Compound, Space group, Method, Remark, Mixing enthalpy with respect to R3̄ KCu₂BiCl₆ and R3̄ KAg₂BiCl₆ [meV/atom]
KCuAgBiCl6, R3, DFT-r2SCAN, doubtful: the cell and its end members may not have kept one structure, 0.063